Relaxed structures from a DFT study of these cases:
- tricarbonyl(trimethylenemethane)ruthenium adsorbed on a full inhibitor layer of CF3C2H4SH (bound by CF3C2H4SH → C3H4SF3* + ½ H2; 5.7 per nm²) on bare Ru(0001)
- the reaction Ru(tmm)(CO)3 → Ru(tmm)(CO)2* + CO* (Ru(tmm)(CO)3 = tricarbonyl(trimethylenemethane)ruthenium) at a full inhibitor layer of CF3C2H4SH (bound by CF3C2H4SH → C3H4SF3* + ½ H2; 5.7 per nm²) on bare Ru(0001)
- the reaction Ru(tmm)(CO)3 → C7H5O3Ru* + H* (by C-H scission; Ru(tmm)(CO)3 = tricarbonyl(trimethylenemethane)ruthenium) at a full inhibitor layer of CF3C2H4SH (bound by CF3C2H4SH → C3H4SF3* + ½ H2; 5.7 per nm²) on bare Ru(0001)
- the reaction [C3H4F3S]* + Ru(tmm)(CO)3 → [C3H4F3S]Ru(tmm)(CO)2* + CO (Ru(tmm)(CO)3 = tricarbonyl(trimethylenemethane)ruthenium) at a full inhibitor layer of CF3C2H4SH (bound by CF3C2H4SH → C3H4SF3* + ½ H2; 5.7 per nm²) on bare Ru(0001)
- tricarbonyl(trimethylenemethane)ruthenium adsorbed on a full inhibitor layer of CF3C2H4SH (bound by CF3C2H4SH → C3H4SF3* + ½ H2; 5.7 per nm²), less one molecule per cell, on bare Ru(0001)
- the reaction [C3H4F3S]* + Ru(tmm)(CO)3 → [C3H4F3S]Ru(tmm)(CO)2* + CO (Ru(tmm)(CO)3 = tricarbonyl(trimethylenemethane)ruthenium) at a full inhibitor layer of CF3C2H4SH (bound by CF3C2H4SH → C3H4SF3* + ½ H2; 5.7 per nm²), less one molecule per cell, on bare Ru(0001)
- the reaction Ru(tmm)(CO)3 → Ru(tmm)(CO)2* + CO* (Ru(tmm)(CO)3 = tricarbonyl(trimethylenemethane)ruthenium) at a full inhibitor layer of CF3C2H4SH (bound by CF3C2H4SH → C3H4SF3* + ½ H2; 5.7 per nm²), less one molecule per cell, on bare Ru(0001)
- the reaction Ru(tmm)(CO)3 → C7H5O3Ru* + H* (by C-H scission; Ru(tmm)(CO)3 = tricarbonyl(trimethylenemethane)ruthenium) at a full inhibitor layer of CF3C2H4SH (bound by CF3C2H4SH → C3H4SF3* + ½ H2; 5.7 per nm²), less one molecule per cell, on bare Ru(0001)

They can include metastable forms and reference structures, such as a clean host or a free molecule. Learned potentials proposed many of the starting structures, and made any amorphous part.

A slab (C34F27H42O3Ru101S9), relaxed in r2SCAN+rVV10 with the first 50 atoms held:
216
Lattice="13.485 0 0 -6.7425 11.6784 0 0 0 32.5" pbc="T T F"
Ru 0 1.557 6
Ru 2.697 1.557 6
Ru 5.394 1.557 6
Ru 8.091 1.557 6
Ru 10.788 1.557 6
Ru -1.349 3.893 6
Ru 1.348 3.893 6
Ru 4.045 3.893 6
Ru 6.742 3.893 6
Ru 9.439 3.893 6
Ru -2.697 6.229 6
Ru 0 6.229 6
Ru 2.697 6.229 6
Ru 5.394 6.229 6
Ru 8.091 6.229 6
Ru -4.046 8.564 6
Ru -1.349 8.564 6
Ru 1.348 8.564 6
Ru 4.045 8.564 6
Ru 6.742 8.564 6
Ru -5.394 10.9 6
Ru -2.697 10.9 6
Ru 0 10.9 6
Ru 2.697 10.9 6
Ru 5.394 10.9 6
Ru 1.348 0.779 8.126
Ru 4.045 0.779 8.126
Ru 6.742 0.779 8.126
Ru 9.439 0.779 8.126
Ru 12.136 0.779 8.126
Ru 0 3.114 8.126
Ru 2.697 3.114 8.126
Ru 5.394 3.114 8.126
Ru 8.091 3.114 8.126
Ru 10.788 3.114 8.126
Ru -1.349 5.45 8.126
Ru 1.348 5.45 8.126
Ru 4.045 5.45 8.126
Ru 6.742 5.45 8.126
Ru 9.439 5.45 8.126
Ru -2.697 7.786 8.126
Ru 0 7.786 8.126
Ru 2.697 7.786 8.126
Ru 5.394 7.786 8.126
Ru 8.091 7.786 8.126
Ru -4.046 10.121 8.126
Ru -1.349 10.121 8.126
Ru 1.348 10.121 8.126
Ru 4.045 10.121 8.126
Ru 6.742 10.121 8.126
Ru 0.01 1.559 10.232
Ru 5.401 1.562 10.226
Ru 10.793 1.556 10.249
Ru 4.055 3.899 10.246
Ru 9.439 3.897 10.237
Ru -2.703 6.221 10.239
Ru 0.012 6.234 10.24
Ru 2.706 6.235 10.225
Ru 8.092 6.225 10.232
Ru -1.334 8.575 10.244
Ru 6.745 8.562 10.235
Ru -5.403 10.904 10.248
Ru -2.682 10.904 10.239
Ru 0.019 10.909 10.249
Ru 5.4 10.907 10.244
Ru 2.699 1.562 10.259
Ru 8.097 1.551 10.261
Ru -1.349 3.878 10.253
Ru 1.356 3.893 10.255
Ru 6.742 3.886 10.256
Ru 5.391 6.228 10.255
Ru -4.054 8.558 10.251
Ru 1.364 8.578 10.265
Ru 4.043 8.567 10.27
Ru 2.67 10.884 10.291
Ru 1.362 0.79 12.331
Ru 4.023 0.757 12.29
Ru 6.736 0.795 12.304
Ru 9.488 0.79 12.331
Ru 12.138 0.774 12.281
Ru 0.031 3.105 12.325
Ru 2.703 3.116 12.315
Ru 5.408 3.113 12.327
Ru 8.076 3.113 12.327
Ru 10.784 3.119 12.315
Ru -1.322 5.45 12.297
Ru 1.318 5.439 12.289
Ru 6.743 5.446 12.266
Ru 9.433 5.448 12.304
Ru 4.052 5.455 12.315
Ru -2.754 7.749 12.293
Ru -0.022 7.781 12.318
Ru 2.716 7.765 12.33
Ru 5.38 7.766 12.327
Ru 8.099 7.76 12.318
Ru -4.025 10.132 12.297
Ru -1.354 10.085 12.319
Ru 4.088 10.142 12.326
Ru 6.748 10.095 12.305
Ru 1.379 10.143 12.653
S -1.48 8.491 14.029
S 2.71 0.074 14.108
S 10.913 0.094 14.144
S 4.256 4.028 14.128
S 9.49 3.95 14.067
S 0.036 4.647 14.093
S 6.827 8.591 14.053
S 1.904 8.52 14.322
S 0.219 11.471 14.316
H 12.905 0.773 15.334
H 6.145 4.893 15.339
H 4.058 8.893 15.425
H 1.942 4.937 15.511
H 8.817 0.784 15.572
C 11.845 0.852 15.583
H 7.364 1.798 15.563
H 3.04 1.875 15.626
H 11.565 1.908 15.561
C 5.082 4.832 15.591
H -2.6 5.062 15.628
H 4.673 5.843 15.637
H 9.268 5.791 15.576
H -5.017 9.262 15.62
H 4.402 0.737 15.664
C 3.313 0.82 15.693
C 7.733 0.778 15.693
C 9.813 4.849 15.654
C 0.872 5.059 15.688
C 3.015 8.995 15.729
C 7.395 9.099 15.734
H 0.661 6.12 15.841
C -1.392 9.025 15.78
H -1.97 9.948 15.829
H -0.337 9.271 15.917
H 2.808 10.047 15.927
H 6.914 10.059 15.924
H 7.578 7.134 16.637
H 0.757 3.17 16.745
H -1.34 7.049 16.683
H -2.93 7.821 16.736
H 1.614 0.118 16.831
H 5.305 3.068 16.829
H -0.723 4.125 16.824
C 0.366 4.186 16.821
H 3.049 7.11 16.816
C -1.857 8.004 16.796
C 7.066 8.082 16.806
C 2.702 0.133 16.897
C 11.491 0.172 16.89
H 9.889 3.062 16.877
H 8.318 3.864 16.862
C 4.815 4.042 16.854
C 9.395 4.033 16.857
H 5.995 7.884 16.853
C 2.639 8.116 16.914
H 5.12 10.825 16.927
H 6.181 0.035 17.008
H 10.413 0.134 17.045
C 7.267 0.154 17
H 3.747 3.875 16.993
H 1.554 8.018 16.994
H -3.697 10.782 16.995
H 0.956 10.843 17.15
F -0.077 0.996 18.017
F 6.633 4.995 18.035
C 12.059 0.888 18.089
C 9.744 4.738 18.144
C 5.299 4.765 18.084
C 3.052 0.837 18.184
C 7.597 0.962 18.227
F 2.549 2.095 18.211
F 7.041 2.195 18.178
F 11.592 2.154 18.184
C 0.768 4.742 18.166
F 4.717 5.982 18.205
F 9.199 5.976 18.194
C -1.547 8.516 18.188
C 7.489 8.593 18.165
F -4.65 8.743 18.23
C 3.095 8.663 18.242
F 4.392 0.964 18.336
F -2.403 4.915 18.263
F 2.11 4.898 18.263
F 4.436 8.838 18.29
F 8.928 1.157 18.374
F 0.235 5.968 18.369
F -0.214 8.678 18.358
F -2.099 9.732 18.404
F 6.968 9.813 18.423
F 2.553 9.878 18.494
F -1.986 7.695 19.139
F 7.124 7.777 19.15
F 2.583 0.191 19.249
F 11.764 0.262 19.226
F 0.378 3.959 19.171
F 5.045 4.085 19.199
F 9.329 4.068 19.217
F 2.758 7.856 19.247
F 7.156 0.367 19.336
C 0.39 9.183 21.318
H -0.502 7.208 21.449
H -1.776 9.321 21.395
H -0.891 10.93 21.463
H 1.331 7.244 21.57
C 0.396 7.786 21.628
C -0.849 9.853 21.568
H 1.574 10.976 21.622
H 2.52 9.4 21.669
C 1.559 9.898 21.724
Ru 0.255 9.161 23.393
C -1.221 8.298 24.251
C 1.636 8.35 24.439
C 0.162 10.804 24.371
O -2.12 7.774 24.725
O 6.849 0.132 24.911
O 2.484 7.861 25.031

A slab (C31F24H38O3Ru101S8), relaxed in r2SCAN+rVV10 with the first 50 atoms held:
205
Lattice="13.485 0 0 -6.7425 11.6784 0 0 0 30" pbc="T T F"
Ru 0 1.557 6
Ru 2.697 1.557 6
Ru 5.394 1.557 6
Ru 8.091 1.557 6
Ru 10.788 1.557 6
Ru -1.349 3.893 6
Ru 1.348 3.893 6
Ru 4.045 3.893 6
Ru 6.742 3.893 6
Ru 9.439 3.893 6
Ru -2.697 6.229 6
Ru 0 6.229 6
Ru 2.697 6.229 6
Ru 5.394 6.229 6
Ru 8.091 6.229 6
Ru -4.046 8.564 6
Ru -1.349 8.564 6
Ru 1.348 8.564 6
Ru 4.045 8.564 6
Ru 6.742 8.564 6
Ru -5.394 10.9 6
Ru -2.697 10.9 6
Ru 0 10.9 6
Ru 2.697 10.9 6
Ru 5.394 10.9 6
Ru 1.348 0.779 8.126
Ru 4.045 0.779 8.126
Ru 6.742 0.779 8.126
Ru 9.439 0.779 8.126
Ru 12.136 0.779 8.126
Ru 0 3.114 8.126
Ru 2.697 3.114 8.126
Ru 5.394 3.114 8.126
Ru 8.091 3.114 8.126
Ru 10.788 3.114 8.126
Ru -1.349 5.45 8.126
Ru 1.348 5.45 8.126
Ru 4.045 5.45 8.126
Ru 6.742 5.45 8.126
Ru 9.439 5.45 8.126
Ru -2.697 7.786 8.126
Ru 0 7.786 8.126
Ru 2.697 7.786 8.126
Ru 5.394 7.786 8.126
Ru 8.091 7.786 8.126
Ru -4.046 10.121 8.126
Ru -1.349 10.121 8.126
Ru 1.348 10.121 8.126
Ru 4.045 10.121 8.126
Ru 6.742 10.121 8.126
Ru 0.002 1.558 10.236
Ru -1.351 3.887 10.244
Ru 4.05 3.893 10.238
Ru 6.741 3.888 10.246
Ru 9.44 3.896 10.232
Ru -2.703 6.235 10.246
Ru 2.709 6.225 10.229
Ru 6.748 8.562 10.23
Ru -5.398 10.9 10.246
Ru -2.69 10.895 10.249
Ru 0.012 10.902 10.229
Ru 5.397 10.908 10.244
Ru 2.692 1.558 10.256
Ru 5.4 1.554 10.251
Ru 8.093 1.551 10.251
Ru 10.795 1.559 10.254
Ru 1.35 3.885 10.254
Ru 0.003 6.232 10.251
Ru 5.399 6.231 10.253
Ru 8.1 6.224 10.257
Ru -4.035 8.557 10.256
Ru -1.339 8.558 10.264
Ru 1.358 8.58 10.257
Ru 4.051 8.564 10.256
Ru 2.664 10.878 10.29
Ru 1.353 0.774 12.329
Ru 3.992 0.753 12.311
Ru 6.738 0.826 12.318
Ru 9.479 0.791 12.328
Ru 12.126 0.76 12.298
Ru 0.005 3.088 12.322
Ru 2.706 3.117 12.323
Ru 5.425 3.107 12.328
Ru 8.082 3.112 12.313
Ru 10.784 3.116 12.311
Ru 1.32 5.434 12.291
Ru 6.746 5.445 12.273
Ru -1.322 5.48 12.322
Ru 4.051 5.476 12.313
Ru 9.452 5.49 12.337
Ru -2.697 7.777 12.296
Ru -0.04 7.774 12.317
Ru 2.723 7.754 12.304
Ru 5.382 7.764 12.322
Ru 8.126 7.768 12.328
Ru -4.001 10.092 12.308
Ru -1.377 10.09 12.323
Ru 4.078 10.136 12.319
Ru 6.749 10.108 12.298
Ru 1.364 10.075 12.584
S 9.422 3.856 14.021
S 4.089 3.953 14.019
S 6.799 8.581 14.013
S -0.184 11.043 14.015
S 10.833 0.044 14.138
S 0.002 4.716 14.066
S 2.635 0.134 14.167
S 1.698 8.416 14.217
H -4.154 8.627 15.113
H 7.326 2.368 15.346
H 12.845 0.452 15.401
H 2.537 2.184 15.352
H 11.747 1.83 15.459
H 3.71 8.719 15.523
C 11.808 0.745 15.572
C 2.936 1.213 15.646
H 5.828 5.727 15.582
H 0.239 6.436 15.657
H 4.226 6.431 15.698
C 2.664 8.965 15.715
C 7.299 8.98 15.748
H 2.576 10.051 15.741
H 4.017 1.291 15.765
C 9.2 3.336 15.775
C 4.24 4.276 15.834
C 0.313 5.352 15.76
H 7.2 10.061 15.811
H -2.305 10.169 15.825
H 9.795 2.431 15.865
F 8.086 6.276 15.93
C -0.308 10.968 15.86
H 1.34 5.087 16.014
C -4.755 8.565 16.028
H -1.069 8.933 16.013
C 7.748 3.056 16.088
H 7.163 3.975 16.07
C 4.864 5.632 16.087
H 6.146 0.296 16.165
H 4.84 3.467 16.251
H 3.237 4.208 16.256
C -1.345 9.951 16.301
H 0.684 10.765 16.26
H 9.619 4.115 16.411
H -1.701 4.944 16.411
H 6.578 8.518 16.418
F -3.347 6.728 16.473
C 8.868 7.175 16.579
H 1.198 0.543 16.752
C -0.678 4.8 16.763
H -4.319 9.229 16.774
H 10.156 0.2 16.857
C 11.245 0.23 16.884
C 2.267 0.695 16.901
H -0.514 3.738 16.946
H 2.382 7.26 17.039
C 2.114 8.315 16.972
H 1.026 8.373 17.008
H 4.857 10.9 17.094
H -4.043 11.432 17.239
F 8.247 1.254 17.545
C 7.595 2.441 17.454
C 5.081 5.855 17.563
F 6.3 2.177 17.726
F 1.733 2.832 17.771
F 5.671 7.044 17.803
C -1.541 9.99 17.8
F 8.533 7.102 17.878
C 2.415 1.686 18.032
F 10.981 2.293 18.023
F -0.827 6.839 17.954
C 11.602 1.091 18.068
F -0.56 1.362 18.125
F 5.872 4.915 18.108
C -0.551 5.518 18.083
F 3.695 2.052 18.228
C 2.611 8.987 18.229
F -2.546 9.178 18.189
F -1.856 11.231 18.225
F 3.921 5.844 18.251
F 3.962 9.002 18.299
O 6.96 10.223 18.328
F 2.215 10.278 18.292
F 8.067 3.221 18.433
F -0.444 9.613 18.472
F 0.699 5.436 18.581
F -1.391 5.026 19.001
F 11.262 0.509 19.224
F 1.956 1.198 19.19
F 2.162 8.374 19.328
C 7.139 9.953 19.433
H 7.208 6.903 20.056
H 5.075 7.984 20.614
C 7.613 7.271 20.989
Ru 7.413 9.493 21.242
H 8.585 6.887 21.272
C -4.198 9.91 21.266
O -3.077 10.131 21.267
C 5.519 8.328 21.54
C 6.708 7.69 22.013
C 6.794 11.164 21.954
H 4.841 8.773 22.258
O 13.14 0.466 22.387
C 7.318 8.307 23.149
H 8.281 7.943 23.486
H 6.684 8.751 23.905

A slab (C31F24H38O3Ru101S8), relaxed in r2SCAN+rVV10 with the first 50 atoms held:
205
Lattice="13.485 0 0 -6.7425 11.6784 0 0 0 30" pbc="T T F"
Ru 0 1.557 6
Ru 2.697 1.557 6
Ru 5.394 1.557 6
Ru 8.091 1.557 6
Ru 10.788 1.557 6
Ru -1.349 3.893 6
Ru 1.348 3.893 6
Ru 4.045 3.893 6
Ru 6.742 3.893 6
Ru 9.439 3.893 6
Ru -2.697 6.229 6
Ru 0 6.229 6
Ru 2.697 6.229 6
Ru 5.394 6.229 6
Ru 8.091 6.229 6
Ru -4.046 8.564 6
Ru -1.349 8.564 6
Ru 1.348 8.564 6
Ru 4.045 8.564 6
Ru 6.742 8.564 6
Ru -5.394 10.9 6
Ru -2.697 10.9 6
Ru 0 10.9 6
Ru 2.697 10.9 6
Ru 5.394 10.9 6
Ru 1.348 0.779 8.126
Ru 4.045 0.779 8.126
Ru 6.742 0.779 8.126
Ru 9.439 0.779 8.126
Ru 12.136 0.779 8.126
Ru 0 3.114 8.126
Ru 2.697 3.114 8.126
Ru 5.394 3.114 8.126
Ru 8.091 3.114 8.126
Ru 10.788 3.114 8.126
Ru -1.349 5.45 8.126
Ru 1.348 5.45 8.126
Ru 4.045 5.45 8.126
Ru 6.742 5.45 8.126
Ru 9.439 5.45 8.126
Ru -2.697 7.786 8.126
Ru 0 7.786 8.126
Ru 2.697 7.786 8.126
Ru 5.394 7.786 8.126
Ru 8.091 7.786 8.126
Ru -4.046 10.121 8.126
Ru -1.349 10.121 8.126
Ru 1.348 10.121 8.126
Ru 4.045 10.121 8.126
Ru 6.742 10.121 8.126
Ru 0.002 1.557 10.236
Ru 8.093 1.551 10.25
Ru -1.352 3.887 10.245
Ru 4.049 3.893 10.237
Ru 6.741 3.888 10.246
Ru 9.44 3.896 10.233
Ru -2.702 6.235 10.247
Ru 2.71 6.226 10.228
Ru 6.748 8.561 10.229
Ru -5.398 10.9 10.245
Ru -2.69 10.895 10.249
Ru 0.012 10.902 10.228
Ru 5.396 10.908 10.244
Ru 2.692 1.557 10.256
Ru 5.399 1.553 10.251
Ru 10.795 1.559 10.255
Ru 1.351 3.884 10.252
Ru 0.003 6.232 10.251
Ru 5.399 6.231 10.251
Ru 8.1 6.225 10.259
Ru -4.035 8.557 10.257
Ru -1.34 8.558 10.264
Ru 1.357 8.58 10.257
Ru 4.05 8.565 10.255
Ru 2.664 10.878 10.289
Ru 1.353 0.772 12.328
Ru 3.991 0.753 12.312
Ru 6.737 0.825 12.317
Ru 9.478 0.79 12.328
Ru 12.125 0.76 12.299
Ru 0.003 3.089 12.322
Ru 2.707 3.117 12.322
Ru 5.426 3.107 12.327
Ru 8.083 3.112 12.313
Ru 10.783 3.117 12.314
Ru 1.326 5.435 12.289
Ru 6.746 5.445 12.273
Ru -1.32 5.477 12.324
Ru 4.051 5.477 12.311
Ru 9.452 5.49 12.339
Ru -2.697 7.777 12.297
Ru -0.04 7.774 12.319
Ru 2.723 7.754 12.304
Ru 5.38 7.764 12.321
Ru 8.126 7.768 12.331
Ru -4.003 10.092 12.307
Ru -1.378 10.09 12.322
Ru 4.076 10.135 12.318
Ru 6.748 10.109 12.296
Ru 1.361 10.075 12.583
S 9.416 3.859 14.026
S 4.088 3.955 14.017
S 6.785 8.583 14.007
S -0.189 11.044 14.014
S 10.829 0.045 14.136
S 0.02 4.71 14.057
S 2.633 0.142 14.171
S 1.685 8.408 14.211
H -4.205 8.687 15.159
H 2.507 2.199 15.342
H 7.297 2.393 15.336
H 12.82 0.475 15.423
H 11.703 1.837 15.471
H 3.682 8.726 15.538
C 11.777 0.753 15.582
C 2.908 1.232 15.646
H 5.803 5.742 15.587
H 0.321 6.37 15.7
H 4.201 6.446 15.691
C 2.633 8.969 15.718
C 7.231 9.003 15.749
H 2.54 10.055 15.737
H 3.988 1.317 15.778
C 9.174 3.349 15.781
C 4.212 4.292 15.83
C 0.258 5.283 15.783
H 7.112 10.083 15.804
H -2.336 10.19 15.811
H 9.763 2.44 15.881
F 8.048 6.313 15.947
C -0.334 10.977 15.858
H -1.108 8.947 16.009
C 7.718 3.076 16.083
H 7.139 3.999 16.065
H 1.214 4.887 16.128
C 4.835 5.647 16.086
C -4.824 8.612 16.06
H 6.123 0.308 16.154
H 3.201 4.231 16.234
H -1.841 5.101 16.19
H 4.801 3.484 16.265
C -1.38 9.967 16.293
H 0.653 10.771 16.269
H 9.591 4.127 16.421
H 6.504 8.531 16.406
F -3.398 6.793 16.509
C 8.811 7.221 16.608
H 1.163 0.56 16.74
C -0.893 4.843 16.663
H -0.867 3.767 16.844
H -4.414 9.279 16.817
H 10.117 0.197 16.853
C 11.206 0.226 16.886
C 2.229 0.719 16.898
H 2.337 7.267 17.042
C 2.072 8.323 16.972
H 0.983 8.383 16.997
H 4.817 10.893 17.087
H -4.078 11.461 17.246
C 7.554 2.456 17.446
F 8.2 1.266 17.537
C 5.043 5.869 17.563
F 6.255 2.197 17.709
F 1.672 2.856 17.751
F 5.622 7.062 17.809
C -1.583 10.011 17.791
F -0.877 6.879 17.87
F 8.466 7.138 17.902
C 2.362 1.718 18.024
C -0.852 5.529 18.004
C 11.559 1.074 18.081
F -0.607 1.365 18.131
F 10.92 2.267 18.058
F 5.837 4.935 18.111
F 3.638 2.094 18.226
F 3.878 5.847 18.244
C 2.558 8.995 18.232
F -2.6 9.212 18.176
F -1.886 11.258 18.212
F 3.908 9.007 18.316
O 6.926 10.238 18.335
F 2.165 10.287 18.29
F 8.023 3.23 18.43
F -0.495 9.623 18.47
F 0.269 5.235 18.687
F -1.899 5.187 18.765
F 11.237 0.472 19.23
F 1.9 1.233 19.182
F 2.096 8.384 19.327
C 7.142 9.986 19.437
H 7.11 6.957 20.091
H 5.047 8.133 20.718
C 7.565 7.314 21.005
Ru 7.47 9.544 21.242
C -4.126 9.883 21.211
O -2.997 10.06 21.192
H 8.53 6.891 21.255
C 5.541 8.466 21.623
C 6.944 11.246 21.956
C 6.719 7.781 22.058
O -0.138 0.567 22.392
H 4.912 8.946 22.361
C 7.397 8.38 23.164
H 8.355 7.979 23.468
H 6.811 8.857 23.939

A slab (C24F24H32Ru100S8), relaxed in r2SCAN+rVV10 with the first 50 atoms held:
188
Lattice="13.485 0 0 -6.7425 11.6784 0 0 0 27.5" pbc="T T F"
Ru 0 1.557 6
Ru 2.697 1.557 6
Ru 5.394 1.557 6
Ru 8.091 1.557 6
Ru 10.788 1.557 6
Ru -1.349 3.893 6
Ru 1.348 3.893 6
Ru 4.045 3.893 6
Ru 6.742 3.893 6
Ru 9.439 3.893 6
Ru -2.697 6.229 6
Ru 0 6.229 6
Ru 2.697 6.229 6
Ru 5.394 6.229 6
Ru 8.091 6.229 6
Ru -4.046 8.564 6
Ru -1.349 8.564 6
Ru 1.348 8.564 6
Ru 4.045 8.564 6
Ru 6.742 8.564 6
Ru -5.394 10.9 6
Ru -2.697 10.9 6
Ru 0 10.9 6
Ru 2.697 10.9 6
Ru 5.394 10.9 6
Ru 1.348 0.779 8.126
Ru 4.045 0.779 8.126
Ru 6.742 0.779 8.126
Ru 9.439 0.779 8.126
Ru 12.136 0.779 8.126
Ru 0 3.114 8.126
Ru 2.697 3.114 8.126
Ru 5.394 3.114 8.126
Ru 8.091 3.114 8.126
Ru 10.788 3.114 8.126
Ru -1.349 5.45 8.126
Ru 1.348 5.45 8.126
Ru 4.045 5.45 8.126
Ru 6.742 5.45 8.126
Ru 9.439 5.45 8.126
Ru -2.697 7.786 8.126
Ru 0 7.786 8.126
Ru 2.697 7.786 8.126
Ru 5.394 7.786 8.126
Ru 8.091 7.786 8.126
Ru -4.046 10.121 8.126
Ru -1.349 10.121 8.126
Ru 1.348 10.121 8.126
Ru 4.045 10.121 8.126
Ru 6.742 10.121 8.126
Ru -0.002 1.558 10.233
Ru 5.401 1.555 10.228
Ru 1.337 3.895 10.235
Ru 9.439 3.896 10.242
Ru -2.695 6.241 10.237
Ru 2.688 6.218 10.226
Ru 5.395 6.227 10.245
Ru 8.103 6.227 10.248
Ru 4.048 8.555 10.244
Ru 6.75 8.564 10.233
Ru -5.399 10.895 10.242
Ru 0.008 10.903 10.234
Ru 5.401 10.911 10.231
Ru 8.095 1.541 10.257
Ru 2.693 1.556 10.256
Ru 10.789 1.555 10.269
Ru -1.353 3.892 10.252
Ru 4.041 3.884 10.256
Ru 6.752 3.876 10.253
Ru 0.006 6.235 10.251
Ru -4.034 8.558 10.252
Ru -1.336 8.568 10.27
Ru 1.343 8.576 10.253
Ru -2.685 10.894 10.261
Ru 2.674 10.896 10.278
Ru 1.344 0.756 12.314
Ru 4.004 0.784 12.304
Ru 6.731 0.792 12.292
Ru 12.133 0.773 12.325
Ru -0.024 3.112 12.319
Ru 2.696 3.111 12.322
Ru 5.373 3.085 12.326
Ru 8.106 3.104 12.333
Ru 10.803 3.126 12.321
Ru 4.091 5.432 12.287
Ru 6.724 5.443 12.296
Ru -1.349 5.501 12.278
Ru 1.336 5.461 12.324
Ru 9.456 5.466 12.316
Ru 2.691 7.73 12.303
Ru -2.679 7.765 12.296
Ru -0.042 7.753 12.303
Ru 5.397 7.77 12.313
Ru 8.132 7.771 12.325
Ru -4.001 10.1 12.322
Ru -1.358 10.07 12.337
Ru 4.044 10.086 12.289
Ru 6.732 10.095 12.297
Ru 9.503 0.817 12.368
Ru 1.348 10.111 12.599
S 6.823 8.587 14.048
S 2.669 0.087 14.099
S 1.244 3.947 14.06
S 9.306 4.048 14.128
S 5.399 4.652 14.096
S 2.848 9.165 14.051
S -0.104 11.136 14.121
S 10.95 0.502 14.312
H -0.353 6.181 14.914
H -1.408 4.798 15.21
H 3.476 5.367 15.349
H -1.171 2.174 15.412
H 8.251 0.556 15.516
H 6.71 1.422 15.457
H 2.855 2.002 15.479
H 7.71 5.177 15.505
C 7.168 0.444 15.615
C 4.528 5.267 15.613
C -0.554 5.357 15.612
H 9.327 5.913 15.641
H -5.143 9.426 15.648
C 3.084 0.953 15.676
C 11.39 1.665 15.689
C 0.667 4.477 15.745
C 8.771 4.974 15.663
C 7.274 9.219 15.722
H 4.161 0.843 15.811
H 10.591 2.398 15.785
H 4.952 6.259 15.781
C 3.1 9.46 15.843
H 6.734 10.161 15.826
H 4.185 9.523 15.956
H 2.683 10.446 16.041
H 1.499 5.014 16.198
H 0.479 3.573 16.324
H 2.912 7.409 16.518
H 4.249 3.382 16.637
H 1.412 8.331 16.599
H 1.221 0.506 16.673
F -2.007 6.825 16.724
H 7.468 7.298 16.703
C 2.493 8.395 16.729
H 12.292 0.027 16.784
C 2.294 0.397 16.843
C 4.756 4.335 16.785
C 6.953 8.249 16.839
C 11.542 0.807 16.938
H 8.516 3.221 16.916
H 5.816 4.133 16.927
C 9.046 4.176 16.92
C -0.979 5.973 16.916
H 5.882 8.053 16.911
C 0 11.503 16.929
H 10.109 3.97 17.029
H -4.232 11.019 17.006
H -1.081 11.364 16.98
H 0.465 10.532 17.098
H 10.604 0.311 17.19
F 0.014 6.682 17.495
F -1.377 5.054 17.814
F 6.551 1.94 17.978
F -0.35 2.219 17.973
F 2.387 2.441 18.027
F 2.895 5.129 18.017
C 7.13 0.719 18.083
F 8.467 0.943 18.111
C 2.62 1.113 18.128
C 4.236 4.933 18.069
C 11.964 1.564 18.17
C 8.644 4.902 18.181
F 7.32 5.199 18.188
C 2.771 8.708 18.184
C 7.385 8.813 18.173
F -4.76 8.995 18.22
F 4.78 6.147 18.309
F 9.293 6.074 18.315
F 3.928 0.975 18.447
F 4.094 8.851 18.416
F 6.824 10.025 18.395
F 11.059 2.488 18.538
F 2.195 9.877 18.553
F 2.31 7.762 18.999
F 4.491 4.158 19.123
F 1.905 0.651 19.154
F 12.142 0.74 19.208
F 7.047 8.02 19.189
F 6.781 0.205 19.26
F 8.889 4.169 19.27
